With PBE0-D3(BJ) on r2SCAN+rVV10 geometries, we obtain for one H2 molecule in GeO$_2$ with an amorphous structure (at one cell's bottleneck, in a ring of 9 Ge and 9 O atoms, centred 2.29 Å from the nearest atom of the undisturbed glass, closest contact H to O 2.42 Å) (remark: not checked against measurements; a learned potential made the glass; the top is approximate, as no saddle converged) a bottleneck energy of the easiest permeation path through the glass, relative to the permeant in vacuum of 0.19 eV and a migration barrier from the lowest-energy site to the highest saddle point on the most favorable path through the glass of 0.33 eV.